crystal  space group  system  functional  remark  result
CoGa4  R-3m, rhombohedral  (10-10) surface, spin polarization neglected  r²SCAN  perhaps lowered by a distortion  surface energy 0.99 J/m²
Bi10Te3  R-3m  -  r2SCAN+D4  -  energy of formation -0.10 eV per atom
Mn13Ge2  P-1, triclinic  -  r²SCAN  -  density 6.43 g/cm³; energy above competing phases 51 meV/atom; cohesive energy 3.35 eV/atom; states at Fermi level 0.52 per eV per atom
MoN  P63/mmc  -  r²SCAN  -  resistivity at 300 K of a square wire 8 nm wide in r2SCAN, with any correction for spin-orbit coupling 19.4 μΩ cm; Drude lifetime of the electrons at 300 K in r2SCAN, with any correction for spin-orbit coupling 5.6 fs; phonon-limited resistivity at 77 K by Ziman's formula in r2SCAN, with any correction for spin-orbit coupling 2.18 μΩ cm; plasma energy in r2SCAN 6.83 eV; rise of the phonon-limited resistivity with temperature at 300 K in r2SCAN, with any correction for spin-orbit coupling 0.406 % per K; ratio of the highest to the lowest resistivity by direction in r2SCAN, with any correction for spin-orbit coupling 4.12
MgHg2Te3  Imm2  -  r2SCAN+rVV10  -  energy of formation -0.44 eV per atom
CuHg2GaS4  I-4, tetragonal  -  r²SCAN  -  energy of formation -0.46 eV per atom
Ti3NbIn2C2  P3m1, trigonal  -  PBEsol  -  energy of formation -0.70 eV per atom
LaP7  P2_1/c, monoclinic  -  DD-r2SCANH with spin-orbit coupling  -  excess of the least direct gap over the band gap by DD-r2SCANH 0.13 eV
AgCrO4  P-1, triclinic  temperature: 300  Boltzmann equation in PET-OMat, on a structure that the potential relaxed and DFT didn't  without scattering by spins  mean lattice thermal conductivity at 300 K by the Boltzmann equation in a learned potential 1.83 W/(m K); lattice thermal conductivity in its best direction at 300 K by the Boltzmann equation in a learned potential 2.56 W/(m K); lattice thermal conductivity in its worst direction at 300 K by the Boltzmann equation in a learned potential 0.59 W/(m K); ratio of the best direction's lattice thermal conductivity to the worst's at 300 K by the Boltzmann equation in a learned potential 4.31; mean lattice thermal conductivity with one isotope of each element at 300 K by the Boltzmann equation in a learned potential 1.83 W/(m K); lattice thermal conductivity along a at 300 K by the Boltzmann equation in a learned potential 1.32 W/(m K)
Fe5Co6Al  I4/mmm, tetragonal  (101) surface  r²SCAN  -  surface energy 2.89 J/m²
Cs2Ti5O11  C2/m  -  r2SCANh  -  energy of formation -3.17 eV per atom
K2NiF4-type Ba2ZrO4  -  -  harmonic phonons in HSE06 (as a correction to r2SCAN's)  -  mean phonon frequency by HSE06 252.8 cm⁻¹; zero-point energy by HSE06 47.0 meV per atom; lowest phonon among the waves that double the cell (negative if imaginary) by HSE06 30 cm⁻¹; highest phonon by HSE06 784 cm⁻¹